DFT results

Compound  Symmetry  Functional  Lattice parameter a [angstrom]  Unit-cell parameter b [angstrom]  Unit cell dimension c [angstrom]  Crystal density [g/cc]  Mean nearest-neighbor separation [angstrom]  Angle β between the conventional lattice vectors a and c [°]
monoclinic ordered Hf0.5Zr0.5O2  Pc  DFT (PBE)  5.105  5.075  5.295  8.079  2.072  90.20